First-principles data

[ωB97M-V/SMD//B3LYP-D4] aqueous scission of the gallium–oxygen bond in GaCl2(H2O)-OGa(OH)2(H2O) (a molecular model for Ga2O3) by HF in the presence of H3O⁺, explicit solvation by 3 extra waters, 1 molar etchant in preassociated form, bond from metal to entering group formed first (remark: this method missed its lab check; no saddle was found, so a constrained structure stands in for it; includes the metal's uptake of water; the metal may hold too few waters; forms with a further bridge, which can be much lower, were left out): electronic energy of TS2 (Ga-O bond cleavage) relative to the separated reactants = -123.5 kJ mol⁻¹
[ωB97M-V/SMD//B3LYP-D4] silicon–bromine bond cleavage by HF in aqueous media on a halogen-etched silicon surface modeled as a Si(SiH3)3–Br cluster, +1 explicit H2O, [etchant] = 1 M, associative route (remark: this method missed its lab check; no saddle was found, so a constrained structure stands in for it): electronic energy of TS2 (Si-Br bond cleavage) relative to the separated reactants = -26.6 kJ mol⁻¹
[ωB97M-V/SMD//B3LYP-D4] HF attack on SiH3-OH in water with cleavage of the Si-O bond, 3 extra explicit H2O, [etchant] = 1 M, associative pathway (remark: this method missed its lab check): second-step (2 H transfers) transition-state electronic energy relative to the reactants at infinite separation = 2.0 kJ mol⁻¹, Eel(product complex) − Eel(separated reactants) = -32.3 kJ mol⁻¹